First-principles data

tetragonal scandium platinum sulfide ScPt$_{5}$S (space group P4/mmm, tetragonal) / HSE03+SOC / density of states within about 0.2 eV of the Fermi level: 0.363 states/eV per atom
Ta2GaC (space group R3m) / r2SCAN+rVV10 / density of states within about 0.2 eV of the Fermi level: 0.324 states/eV per atom / mean Fermi velocity: 5.897 10⁵ m/s
orthorhombic Cu$_{5}$Si (pentacopper silicide) (space group Cmmm, orthorhombic) / vdW-DF2 / density of states within about 0.2 eV of the Fermi level: 0.332 states/eV per atom
tetragonal lanthanum copper aluminum silicide LaCuAlSi$_{2}$ (space group I4mm, tetragonal), at the lattice parameters of LaPtAlSi$_{2}$ / hybrid DFT (HSE06) / density of states within about 0.2 eV of the Fermi level: 0.211 states/eV per atom